Sn₂Al₃PtCa₃ (space group P-62m, hexagonal) / PET-MAD-S 1.6 (machine-learned potential) / G_VRH: 41.18 GPa / Young's modulus (Voigt–Reuss–Hill average): 101.2 GPa / elastic tensor component C11: 100.8 GPa / elastic tensor component C12: 31.69 GPa / elastic tensor component C13: 45.34 GPa / elastic tensor component C33: 116.8 GPa
Ta3Fe8Sn (space group R3m) / PET-OMat-S (machine-learned potential) / G_VRH: 70.50 GPa / Young's modulus (Voigt–Reuss–Hill average): 180.4 GPa / elastic tensor component C11: 236.8 GPa / elastic tensor component C12: 89.54 GPa / elastic tensor component C13: 80.89 GPa / elastic tensor component C33: 249.2 GPa
HfZr5GaSb2 (space group Amm2) / PET-MAD-S 1.6 (machine-learned potential) / G_VRH: 48.58 GPa / Young's modulus (Voigt–Reuss–Hill average): 126.3 GPa / highest zone-center phonon frequency of the computed cell: 253.7 cm⁻¹ / enthalpy of mixing ΔH_mix from the P-62m end members Hf₆GaSb₂ and Zr₆GaSb₂: -15.70 meV per atom / Poisson's ratio ν_H in the Hill approximation: 0.300 / longitudinal wave velocity of the polycrystalline aggregate: 4.628 km s⁻¹
Au₅Pd₄ (space group I4/mmm, tetragonal) / EAM (force field) / G_VRH: 35.41 GPa / Young's modulus (Voigt–Reuss–Hill average): 99.53 GPa / elastic tensor component C11: 235.4 GPa / elastic tensor component C12: 128.3 GPa / elastic tensor component C13: 162.1 GPa / elastic tensor component C33: 201.2 GPa
RaPo3 (space group P4/mbm) / PET-MAD-S 1.6 (machine-learned potential) / G_VRH: 15.11 GPa / Young's modulus (Voigt–Reuss–Hill average): 38.61 GPa / elastic tensor component C11: 41.79 GPa / elastic tensor component C12: 21.99 GPa / elastic tensor component C13: 19.88 GPa / elastic tensor component C33: 54.10 GPa
RhFeBaP₂ (space group I-4m2, tetragonal) / MACE-MPA-0 (machine-learned potential) / G_VRH: 40.11 GPa / Young's modulus (Voigt–Reuss–Hill average): 102.5 GPa / elastic tensor component C11: 163.8 GPa / elastic tensor component C12: 56.18 GPa / elastic tensor component C13: 52.45 GPa / elastic tensor component C33: 82.43 GPa
Cu₃CaSi₂Ge₂O₁₂ (space group C2/m, monoclinic) / DFT-PBEsol / G_VRH: 146.7 GPa / Young's modulus (Voigt–Reuss–Hill average): 365.2 GPa / highest zone-center phonon frequency of the computed cell: 738.3 cm⁻¹ / max. atomic spin moment m_s: 0.619 μ_B / enthalpy of mixing ΔH_mix from the Im-3 end members CaCu₃Ge₄O₁₂ and CaCu₃Si₄O₁₂: 8.129 meV per atom / Poisson's ratio ν_H in the Hill approximation: 0.245
Zr3NbAl2C2 (space group P3m1) / PET-OMAD-S (machine-learned potential) / G_VRH: 83.81 GPa / Young's modulus (Voigt–Reuss–Hill average): 204.9 GPa / elastic tensor component C11: 231.6 GPa / elastic tensor component C12: 68.13 GPa / elastic tensor component C13: 72.83 GPa / elastic tensor component C33: 217.9 GPa
NaAlPb2O6 (space group R3) / SevenNet-0 (machine-learned potential) / G_VRH: 47.75 GPa / Young's modulus (Voigt–Reuss–Hill average): 122.1 GPa / elastic tensor component C11: 171.7 GPa / elastic tensor component C12: 78.85 GPa / elastic tensor component C13: 48.36 GPa / elastic tensor component C33: 142.1 GPa
Ba2Ga3Si (space group P-6m2) / SevenNet-l3i5 (machine-learned potential) / G_VRH: 17.22 GPa / Young's modulus (Voigt–Reuss–Hill average): 45.06 GPa / elastic tensor component C11: 67.75 GPa / elastic tensor component C12: 24.81 GPa / elastic tensor component C13: 29.55 GPa / elastic tensor component C33: 51.09 GPa
Bi₄Ca₄O₈IBr₃ (space group Cm, monoclinic) / MACE-MPA-0+D3(BJ) (machine-learned potential) / G_VRH: 16.90 GPa / Young's modulus (Voigt–Reuss–Hill average): 45.67 GPa / highest zone-center phonon frequency of the computed cell: 556.4 cm⁻¹ / enthalpy of mixing ΔH_mix from the Cmcm end members CaBiO₂I and CaBiO₂Br: 4.430 meV per atom / Poisson's ratio ν_H in the Hill approximation: 0.352 / longitudinal wave velocity of the polycrystalline aggregate: 3.488 km s⁻¹
SnGe₂SiSe₈ (space group P2, monoclinic) / hybrid DFT (HSE06) / G_VRH: 11.86 GPa / Young's modulus (Voigt–Reuss–Hill average): 28.98 GPa / Poisson's ratio ν_H in the Hill approximation: 0.221 / longitudinal wave velocity of the polycrystalline aggregate: 2.759 km s⁻¹ / polycrystalline shear wave velocity: 1.650 km s⁻¹ / elastic-constant Debye temperature T_D: 176.3 K
Sn₂Ir₂Ca (space group P4/nmm, tetragonal) / PET-MAD-S 1.6 (machine-learned potential) / G_VRH: 25.72 GPa / Young's modulus (Voigt–Reuss–Hill average): 71.92 GPa / elastic tensor component C11: 143.7 GPa / elastic tensor component C12: 96.77 GPa / elastic tensor component C13: 104.2 GPa / elastic tensor component C33: 168.4 GPa
Rh₈Mo (space group I4/mmm, tetragonal) / MACE-MPA-0 (machine-learned potential) / G_VRH: 144.3 GPa / Young's modulus (Voigt–Reuss–Hill average): 368.8 GPa / elastic tensor component C11: 484.6 GPa / elastic tensor component C12: 126.7 GPa / elastic tensor component C13: 211.4 GPa / elastic tensor component C33: 418.1 GPa
CoFeLa₂O₆ (space group R-3, rhombohedral) / DFT-PBEsol / G_VRH: 61.86 GPa / Young's modulus (Voigt–Reuss–Hill average): 167.6 GPa / elastic tensor component C11: 272.5 GPa / elastic tensor component C12: 165.3 GPa / elastic tensor component C13: 136.2 GPa / elastic tensor component C33: 312.4 GPa
Sc₃Zr₅Si (space group Fmm2, orthorhombic) / MACE-MPA-0 (machine-learned potential) / G_VRH: 36.09 GPa / Young's modulus (Voigt–Reuss–Hill average): 94.25 GPa / highest zone-center phonon frequency of the computed cell: 227.1 cm⁻¹ / enthalpy of mixing ΔH_mix from the I4/mmm end members Sc₈Si and Zr₈Si: -5.390 meV per atom / Poisson's ratio ν_H in the Hill approximation: 0.306 / longitudinal wave velocity of the polycrystalline aggregate: 4.931 km s⁻¹
Cs6GaBAs4 (space group C2) / DFT-PBEsol / G_VRH: 3.92 GPa / Young's modulus (Voigt–Reuss–Hill average): 10.72 GPa / highest zone-center phonon frequency of the computed cell: 963.8 cm⁻¹ / enthalpy of mixing ΔH_mix from the C2/c end members Cs₃BAs₂ and Cs₃GaAs₂: 8.314 meV per atom / Poisson's ratio ν_H in the Hill approximation: 0.366 / longitudinal wave velocity of the polycrystalline aggregate: 2.150 km s⁻¹
RhLiNaKH₆ (space group F-43m, cubic) / DFT (LDA) / G_VRH: 26.67 GPa / Young's modulus (Voigt–Reuss–Hill average): 65.75 GPa / highest zone-center phonon frequency of the computed cell: 1913 cm⁻¹ / enthalpy of mixing ΔH_mix from the Fm-3m end members Na₂LiRhH₆ and K₂LiRhH₆: 13.85 meV per atom / Poisson's ratio ν_H in the Hill approximation: 0.233 / longitudinal wave velocity of the polycrystalline aggregate: 5.111 km s⁻¹
Ni₄Nb (space group Imma, orthorhombic) / MACE-MPA-0 (machine-learned potential) / G_VRH: 73.48 GPa / Young's modulus (Voigt–Reuss–Hill average): 198.1 GPa / Poisson's ratio ν_H in the Hill approximation: 0.348 / longitudinal wave velocity of the polycrystalline aggregate: 5.943 km s⁻¹ / polycrystalline shear wave velocity: 2.868 km s⁻¹ / elastic-constant Debye temperature T_D: 417.1 K
Ga₅InBAs₇ (space group R3m, rhombohedral) / DFT-PBEsol / G_VRH: 40.58 GPa / Young's modulus (Voigt–Reuss–Hill average): 102.2 GPa / elastic tensor component C11: 124.7 GPa / elastic tensor component C12: 44.87 GPa / elastic tensor component C13: 35.88 GPa
Nb6Mo6Pb2SiGe (space group R3) / MACE-MPA-0 (machine-learned potential) / G_VRH: 79.69 GPa / Young's modulus (Voigt–Reuss–Hill average): 210.7 GPa / elastic tensor component C11: 300.2 GPa / elastic tensor component C12: 145.4 GPa / elastic tensor component C13: 147.8 GPa / elastic tensor component C33: 290.4 GPa
Zn₇S₅Te₂ (space group Cm, monoclinic) / SevenNet-0 (machine-learned potential) / G_VRH: 21.31 GPa / Young's modulus (Voigt–Reuss–Hill average): 57.15 GPa / Poisson's ratio ν_H in the Hill approximation: 0.341
CuPtLa₂Mg₄ (space group Amm2, orthorhombic) / PET-OMAD-S (machine-learned potential) / G_VRH: 22.65 GPa / Young's modulus (Voigt–Reuss–Hill average): 59.58 GPa / Poisson's ratio ν_H in the Hill approximation: 0.315 / longitudinal wave velocity of the polycrystalline aggregate: 3.820 km s⁻¹ / polycrystalline shear wave velocity: 1.983 km s⁻¹ / elastic-constant Debye temperature T_D: 232.9 K
Pd₈W (space group I4/mmm, tetragonal) / EAM (force field) / G_VRH: 39.07 GPa / Young's modulus (Voigt–Reuss–Hill average): 108.7 GPa / elastic tensor component C11: 246.9 GPa / elastic tensor component C12: 109.1 GPa / elastic tensor component C13: 150.6 GPa / elastic tensor component C33: 188.2 GPa